Calculated properties

Q: What does DFT-LDA give for HfN8Si5 (space group I-4)?
A: The average electron effective mass is 0.78 m₀.

Q: What does PET-OMat-S (machine-learned potential) give for BCo (space group Pnma) (ε_[010] = +1.2%, uniaxial)?
A: The strain energy is 1.291 meV/atom and the uniaxial stress (tension positive) is 4.460 GPa.